DFT results

Na5Tb4Si4O16F in I-4, at 300 K; DFT (r2SCAN); lattice contribution to the thermal conductivity along a within one grain of size 100 nm: 1.3 W/(m·K); b-axis lattice thermal conductivity of a single 100 nm grain: 1.3 W/(m·K); lattice thermal conductivity κL of an individual 100 nm crystallite along the c axis: 1.7 W/(m·K)